Calculated properties

compound  space group  case  theory  remark  result
amorphous ternary oxide containing indium and zinc in a mole ratio of 1 to 2  -  O atom (neighbours Zn at 1.94 Å (which has 4 O), Zn at 1.97 Å (4 O), Zn at 2.07 Å (4 O), In at 2.14 Å (6 O)), defect-free, quenched sample 2, 1 eV broadening, energy scale calibrated to ZnO's measured peak  r2SCAN with half a core hole  not checked against measurements; a learned potential made the glass  cross section at the 1st of 4 maxima in the O K-edge NEXAFS spectrum 1.19 Mb; O K-edge XAS peak cross-section (peak 2 of 4) 1.21 Mb; absolute height of the 3rd of 4 oxygen K-edge absorption peaks 1.09 Mb; σ$_{peak}$ (O K-edge, peak 4 of 4) 0.49 Mb
S on C's site with added H near the interface of SiO2 on 4H-SiC(11-20)  -  2.2 Å into the 4H-SiC from interface 1  HISS  one site in one model; includes a wider rearrangement of the stack; not checked against measurements  E$_{bind}$ relative to an isolated H atom (Fermi energy at the 4H-SiC VBM, positive for exothermic binding) 3.31 eV
the reaction Rh(CH2CHCH2)(CO)2* → Rh(CO)2* + CH2CHCH2* on Rh(111) precovered with 6.0 NH per nm²  -  1.01 nm² cell  harmonic transition-state theory on RPBE//rev-vdW-DF2  the layer rearranges into a higher form than its reference, and a lower one may exist; the barrier may be too high, as the path starts above the reactants' lowest state; DFT didn't follow the whole path; may be too fast, as any rise to the separated fragments isn't counted  base-10 logarithm of the forward reaction rate constant in s⁻¹ at 200 °C -5.9; base-10 logarithm of the forward reaction rate constant in s⁻¹ at 300 °C -2.7; base-10 logarithm of the forward reaction rate constant in s⁻¹ at 400 °C -0.5
amorphous Ga-Zn oxide (Ga:Zn = 2:1)  -  Ga atom (with a share of the trapped electrons; neighbours O at 1.86, 1.86 and 1.97 Å; nearest metal Ga at 2.57 Å; 1.44 Å from the defect) at an O vacancy (charge 0; the missing O was bonded to 2 Ga and 1 Zn; nearest metals Ga at 1.4 Å, Zn at 1.7 Å, Ga at 1.8 Å, Zn at 3.3 Å and Ga at 3.5 Å)  LAK ΔSCF on r2SCAN geometries  not checked against measurements; a learned potential made the glass  Ga 2p chemical shift in binding energy, referenced to the average of all Ga sites in the defect-free film -0.32 eV
WO3  P21/c  Pd on W's site  r2SCAN with HSE06 band edges  less sure for a partly filled d or f shell; the host's gap is unsure  (-1/+1) thermodynamic transition level above the valence band edge 1.27 eV; (-1/+1) thermodynamic transition level below the conduction band edge 1.83 eV; (-2/-1) thermodynamic transition level above the valence band edge 1.35 eV; (-2/-1) thermodynamic transition level below the conduction band edge 1.76 eV; (-3/-2) thermodynamic transition level above the valence band edge 2.43 eV; (-3/-2) thermodynamic transition level below the conduction band edge 0.68 eV
non-crystalline In–Ga–Zn oxide with [In]:[Ga]:[Zn] = 2:1:2  -  O atom (bonded to 3 In and 1 Zn; 3.86 Å from the defect) at interstitial H (charge -1; as H on metal; nearest metals Zn at 1.6 Å, Ga at 2.9 Å, In at 3.0 Å, Zn at 3.0 Å and In at 3.5 Å)  HSE06 on r2SCAN geometries  such values missed their lab check; a learned potential made the glass; usually not the lowest form at this charge  ¹⁷O quadrupolar coupling constant C_Q 2.62 MHz
amorphous phosphosilicate with a 1:8 phosphorus-to-silicon atom ratio (represented by Si$_{32}$P$_{4}$O$_{74}$)  -  reaction P-O + HBr → P-Br + H-O of one molecule with one P-O bond, at one 1.55 Å bond picked as typical, with the attacked P bonded to 4 O, and the leaving O to 1 P and 1 Si at an angle of 152° to the bond  r2SCAN+rVV10  this method missed its lab check on reaction energies; the glass is a bond-switching model  ΔE$_{rxn}$ (vs. free molecule + empty glass, negative = favourable) 1.19 eV
amorphous ternary oxide containing indium and zinc in a mole ratio of 1 to 3  -  O atom (bonded to 1 In and 3 Zn; 3.95 Å from the defect) at an O vacancy holding two H (charge +2; as one H on metal and a hydroxyl; the missing O was bonded to 3 In and 1 Zn; nearest metals Zn at 1.7 Å, In at 2.0 Å, In at 2.6 Å, In at 3.0 Å and In at 3.6 Å)  LAK on r2SCAN geometries  such values missed their lab check; a learned potential made the glass  ¹⁷O quadrupolar coupling constant C_Q -0.65 MHz
Co_6/IrO$_{2}$(110) (clean surface)  -  unreacted with the surface  r2SCAN+rVV10  this method missed its lab check; may include a change of the surface itself; the thin slab distorts  E$_{upright}$/heaped − E$_{flat}$ 0.38 eV
bixbyite Y$_{2}$O$_{3}$  -  $\mathrm{Al_{Y}}$-$\mathrm{Al_{Y}}$, charge -1, spin 1/2, on the Y site with 6 O at a mean 2.28 Å and the Y site with 6 O at a mean 2.28 Å, about C1 symmetry, nucleus: O with 4 Y at 2.23 to 2.35 Å, 4.47 Å from the atom with the most spin  PBEsol on HSE06 geometries  -  isotropic part of the ¹⁷O hyperfine tensor -13.0 MHz; anisotropic part b of the ¹⁷O hyperfine interaction (A∥ = a$_{iso}$ + 2b) -2.93 MHz; C$_{Q}$(¹⁷O) -1.05 MHz; N↑ − N↓ in the atom's Voronoi cell 0.058 electrons
cubic ordered In$_{0.25}$Al$_{0.75}$P  P-43m  $\mathrm{C_{P}}$ center, an ordered alloy, in the growth that favours it most, with chemical potentials relative to the elements of 0 eV for C and -0.76 eV for P  r2SCAN with HSE06 band edges + a hydrogenic model with r2SCAN's band mass  not checked against measurements  formation energy at the VBM for charge state 0 2.65 eV
cubic InP  F-43m  interstitial Li at the intrinsic stacking fault on (111), charge +1, relative to its lowest site in the bulk on the polar fault's lower-energy side  r2SCAN (VASP)  not checked against measurements; uncertain by about 0.005 eV from the potential step across the fault  defect site energy at a distance of 1.3 Å from the central plane of the fault in the anion-face direction (coordination: 3 P) 0.205 eV; defect site energy at a distance of 1.6 Å from the central plane of the fault in the anion-face direction (coordination: 4 P, 1 In) 0.576 eV; site energy at 2.1 Å from the fault center toward the cation face, next to 3 P 0.193 eV; site energy E$_{site}$ for a position adjacent to 4 In and 6 P, offset 4.7 Å from the middle of the fault toward the cation-polar face 0.510 eV; defect site energy at a distance of 4.7 Å from the central plane of the fault in the anion-face direction (coordination: 4 P) 0.023 eV; site energy at 5.6 Å from the fault center toward the cation face, next to 4 P -0.001 eV
Pca2_1 ZrO$_{2}$ (001) slab in vacuum (6 cation layers)  -  polar axis c, 1×2 cell, with 3 × (OH⁻ added on the positive face and H⁺ added on the negative face) per 53 Å² cell  PBEsol on r2SCAN+rVV10 geometries  not checked against measurements; includes the effect of the field from its faces' net charge; rough, as the bare film leaves this phase  total-energy change per pair of compensating surface charges, relative to the bare film, with H$_{2}$O consumed (negative if favored) -1.447 eV
fluorinated α-Al2O3(0001), with 10.2 F per nm²  -  reaction Al(CF3COO)2* + F* + CF3COOH(g) → Al(CF3COO)3* + HF(g) at a top Al atom (originally bonded to 3 F and 3 O), in a rebuilt form of the surface, 1.37 nm² cell  r2SCAN+rVV10  not checked against measurements; a state may be metastable; the surface has many rebuilt forms, and lower ones may exist  ΔE of ligand uptake 0.12 eV
I-precovered Mo(110) (5.3 I per nm²) with adsorbed N$_{2}$H$_{4}$  -  1.12 nm² cell  r2SCAN+rVV10//rev-vdW-DF2  the same calculation in rev-vdW-DF2 missed its lab check on clean surfaces  E$_{ads}$ (negative if bound) -1.44 eV; change in adsorption energy relative to the clean surface (positive = weaker binding) 0.44 eV
interstitial O near the interface of SiO2 on Si(001) (model 2)  -  1.5 Å into the Si from interface 1, bonded to 2 Si at charge 0  HISS  one site in one model; shallow levels aren't counted  most stable charge state over the full Si bandgap 0.00 e